Calculations on GeSi3 (space group P-4m2) (at 1.5 GPa) with GGA-PBEsol (remark: doubtful: the gap is so narrow that the bands may be inverted) yield an electron effective mass m* of 0.29 m_0.
Calculations on HgBe₃S₂Se₂ (space group Cmm2) with GGA-PBEsol yield an electron effective mass m* of 0.18 m_0.
With r2SCAN+rVV10, we obtain for Cd₃MoN₄ (space group Pmn2₁) an electron effective mass m* of 1.09 m_0.
Calculations on Ca₆SeTe₃S₂ (space group C2) with r2SCAN+D3(BJ)-ATM (remark: doubtful) yield an electron effective mass m* of 0.40 m_0.
Calculations on InSiCN (space group P3m1) with DFT-LDA yield an electron effective mass m* of 0.24 m_0.
With r²SCAN, we obtain for PbMgCd₂TeSSe₂ (space group P1) an electron effective mass m* of 0.31 m_0.
With GGA-PBEsol, we obtain for CaGaAlS4 (space group P4/nbm) an electron effective mass m* of 0.36 m_0.
With rVV10, we obtain for CuPS₄ (space group P1̄) (remark: doubtful) an electron effective mass m* of 0.72 m_0.
With r²SCAN, we obtain for AgGaSiSe₄ (space group I4̄) an electron effective mass m* of 0.22 m_0.
With r²SCAN, we obtain for HgZn2SSe2 (space group P3m1) an electron effective mass m* of 0.08 m_0.
Calculations on Pb₃STeSe (space group Cmcm) with r²SCAN yield an electron effective mass m* of 0.17 m_0.
With r2SCAN+D4, we obtain for Ca₃Mg₃N₄ (space group C2) an electron effective mass m* of 0.21 m_0.
With TASK, we obtain for wolframite-type gallium niobate an electron effective mass m* of 1.13 m_0.
With vdW-DF3-opt2, we obtain for BaPdS₂O₆ (space group C2/c) (remark: doubtful) an electron effective mass m* of 2.81 m_0.
Calculations on Mg₃Se₂Te (space group Imm2) with MS2 yield an electron effective mass m* of 0.22 m_0.
Calculations on Sn₄GeTe₅ (space group I4) with HISS yield an electron effective mass m* of 0.21 m_0.